DFT-LDA predicts that triclinic Co₄Sb₃AsS₄ in #1 has an energy of mixing from CoAsS and CoSbS in the Pca21 structure of 18.67 meV/atom.